DFT results

- ordered In₀.₁₂₅Ga₀.₈₇₅N [Cm], Mg(In): hybrid DFT (HSE06) acceptor level (−/0) above E_v 0.12 eV, acceptor level (−/0) below E_c 2.57 eV